monoclinic hafnium oxide (P21/c), ruthenium interstitial (Ru_i), charge +1, spin 1/2, about Ci symmetry, nucleus: Ru with 4 O at 2.06 to 2.07 Å and 2 Hf at 2.52 Å, part of the defect and with the most spin; DD-PBE0 on HSE06 geometries (remark: transition-metal guests' couplings missed their lab check; the orbital term is left out, and may be large); isotropic HFCC of ¹⁰¹Ru -142 MHz; b(¹⁰¹Ru) [A∥ = a + 2b] -24.8 MHz